formula & case & theory & result \\
\hline
water-solvated anion C7H5O2⁻ & singlet; ligand, in any protonation state: benzoate & ωB97M-V/SMD//B3LYP-D4 with no outer waters & minimum donor-atom IAO partial charge -0.78 e \\
aqueous-phase C3H5N2⁺ & singlet, protonated at ring N ×2; ligand, in any protonation state: pyrazole & ωB97M-V/SMD//B3LYP-D4 with no outer waters & minimum donor-atom IAO partial charge -0.17 e; IAO partial charge of the most positively charged hydrogen atom 0.403 e \\